Calculated properties

* Li2Ti2P3 in R-3m: a learned potential, which relaxed it where DFT didn't MLIP-optimized volume 15.14 A^3/atom, E_form (relaxed and evaluated with an ML potential) -0.925 eV atom⁻¹, energy above hull after MLIP-only relaxation 87 meV/atom
* Zn4SbPI2 in I-4, No. 82, gap: G0W0, wavelength: 1550, thickness: 500: r2SCAN+rVV10 with independent particles and G0W0's gap polarization-dependent absorption edge shift 0.21 eV, α(1550 nm) 0.00 per μm, maximum theoretical power conversion efficiency (PCE) of a solar absorber layer 500 nm thick 9.0 %, electronic contribution to the relative permittivity at the independent-particle level 6.64
* Ga2Se5 in P21, No. 4: DFT-HSE06 theoretical min. direct gap 2.26 eV
* Mn2AgHg in Fm-3m: DFT-r2SCAN net spin moment 0.0 μB/atom
* In2CdBa3 in P-3m1, No. 164, wavelength: 633, thickness: 10: DFT-PBE minimum plasma energy over polarizations 3.52 eV, reflectivity R(λ = 633 nm) 69 %, plasmonic FOM (−Re ε/Im ε) at 633 nm 0.90, perceptual lightness L* 86, a* -6, CIELAB yellow-blue coordinate b* 12
* LaKS2 in R-3m, No. 166: r2SCAN+rVV10 (remark: without LO-TO splitting) highest Γ-point phonon frequency 246 1/cm
* Au2Hf in I4/mmm, No. 139: DFT-r2SCAN E_form -0.6 eV atom⁻¹
* K2SnO6H6 in R-3, No. 148: r2SCAN+rVV10 theoretical band gap 4.6 eV
* CuBiO3 in R3c, No. 161: DFT-r2SCAN mass per unit volume 9.09 g/cm^3, energy relative to competing phases 64 meV/atom, E_coh per atom 3.86 eV atom⁻¹
* RaS in Cmcm, No. 63: rev-vdW-DF2 net spin moment 0.0 μB/atom
* ScZnRbTe3 in Cmcm, No. 63: r2SCAN+rVV10 average volume per atom 32 A^3/atom
* Pb3I2Br4 in P-3m1, No. 164: r2SCAN+rVV10 (remark: without LO-TO splitting) highest Γ-point phonon frequency 140 1/cm
* Zr2B2C in P63/mmc: DFT-r2SCAN net spin moment 0.0 μB/atom
* ThTe2Br2 in C2/m: r2SCAN+D4 theoretical band gap 0.5 eV
* LaTaF8 in P-4: DD-r2SCANH with spin-orbit coupling DD-r2SCANH minimum direct gap minus fundamental gap 0.06 eV
* SrMg2Bi2 in P-3m1: r2SCAN+rVV10 maximum eigenvalue of the hole effective-mass tensor 0.48 m0, splitting between the top two valence bands at the VBM 0.00 eV, minimum CB to CB+1 separation ΔE_min around the CBM 0.30 eV, minimum energy spacing between the highest and second-highest valence bands near the band edge 0.00 eV, mean effective mass m* of the heavier charge carrier 0.44 m0, electron–hole directional contrast 2.0